r²SCANh run on MoW₇Mg₁₆O₄₀ (space group #42) finished: magnetic moment = 0.00 μB per atom